hafnium disulfide (P-3m1), (10-10) surface plane, 1T, 15.7 Å slab relaxed in the 1×1 in-plane cell, split between atomic planes 1.05 Å apart, S on both outer faces, top-layer S atom / r²SCAN+rVV10 (remark: may depend on the slab's thickness) / out-of-plane displacement Δz from the bulk site (positive outward): 0.18 Å / magnitude of the lateral shift from the unrelaxed bulk position: 0.16 Å / QTAIM atomic charge: -1.04 e / closest S-Hf contact: 2.424 Å
iron monoaluminide (Pm-3m), (211) surface plane, Fe-terminated side of a relaxed 16.2 Å, 1×1 slab whose other side ends in Al, cut splitting one plane between the faces, Fe at 1.85 Å depth below the outermost atom / DFT-r2SCAN (remark: a lower, probably false magnetic state was set aside) / out-of-plane displacement Δz from the bulk site (positive outward): 0.01 Å / magnitude of the lateral shift from the unrelaxed bulk position: 0.04 Å / QTAIM atomic charge: -1.40 e / closest Fe–Fe separation: 2.055 Å
AlSb (F-43m), (110) surface, 19.7 Å slab, relaxed in the 1×1 cell, cut between atomic planes 2.18 Å apart, with Al and Sb outermost on both sides, for the Sb atom 2.46 Å below the outermost atom / DFT-r2SCAN / out-of-plane displacement Δz from the bulk site (positive outward): -0.03 Å / magnitude of the lateral shift from the unrelaxed bulk position: 0.03 Å / QTAIM atomic charge: -1.74 e / closest Sb-Al contact: 2.637 Å
Si2N2O (Cmc21), (110) surface, sinoite structure, axes c < b < a, 18.7 Å slab, relaxed in the 1×1 cell, cut between atomic planes 1.47 Å apart, with N outermost on both sides, for the N atom 1.14 Å below the outermost atom / DFT-r2SCAN / out-of-plane displacement Δz from the bulk site (positive outward): -0.02 Å / magnitude of the lateral shift from the unrelaxed bulk position: 0.02 Å / QTAIM atomic charge: -2.32 e / closest N-Si contact: 1.673 Å
titanium monosilicide (Pnma), (011) surface plane, FeB prototype with b < c < a, 17.6 Å slab terminated by silicon on both faces, relaxed in 1×1, cleavage between layers 0.62 Å apart, Ti at 1.46 Å depth from the outermost atom / DFT-r2SCAN (remark: r2SCAN probably overstates the clean faces' magnetism) / out-of-plane displacement Δz from the bulk site (positive outward): 0.02 Å / magnitude of the lateral shift from the unrelaxed bulk position: 0.01 Å / QTAIM atomic charge: 1.21 e / closest Ti-Si contact: 2.562 Å / magnetic moment on the atom: 0.18 μ_B
PbTe (Fm-3m), (111) surface, 18.9 Å slab, relaxed in the 1×1 cell, cut between atomic planes 1.89 Å apart, with Te outermost on one side and Pb on the other, on the side cut with Pb outermost, for the outermost Pb atom / DFT-r2SCAN (remark: may depend on the slab's thickness) / out-of-plane displacement Δz from the bulk site (positive outward): 0.28 Å / magnitude of the lateral shift from the unrelaxed bulk position: 0.00 Å / QTAIM atomic charge: 0.46 e / closest Pb-Te contact: 3.074 Å
molybdenum phosphide (P-6m2), (11-20) surface plane, WC-type structure, 16.2 Å slab, relaxed in the 1×1 cell, cut between atomic planes 1.62 Å apart, with Mo and P outermost on both sides, for the outermost P atom / DFT-r2SCAN (remark: r2SCAN probably overstates the clean faces' magnetism; may depend on the slab's thickness) / out-of-plane displacement Δz from the bulk site (positive outward): 0.15 Å / magnitude of the lateral shift from the unrelaxed bulk position: 0.12 Å / QTAIM atomic charge: -0.70 e / closest P-Mo contact: 2.441 Å / magnetic moment on the atom: 0.01 μ_B
germanium (Fd-3m), (111) surface plane, 29.5 Å thick slab, relaxed (1×1) surface cell, cleaved between planes 2.46 Å apart, topmost Ge atom / DFT-r2SCAN / out-of-plane displacement Δz from the bulk site (positive outward): -0.01 Å / magnitude of the lateral shift from the unrelaxed bulk position: 0.00 Å / QTAIM atomic charge: 0.01 e / closest Ge–Ge separation: 2.445 Å / magnetic moment on the atom: 0.27 μ_B